{"formula": "RhPt", "sg": "R-3m", "xc": "PBEsol", "remark": "without LO-TO splitting", "highest optical phonon frequency at Γ [cm-1]": 232}
{"formula": "GaAlPSb", "sg": "R3m", "case": "+3% biaxial strain in the (10-10) plane, other dimensions held", "xc": "PBEsol", "remark": "without LO-TO splitting", "highest optical phonon frequency at Γ [cm-1]": 356}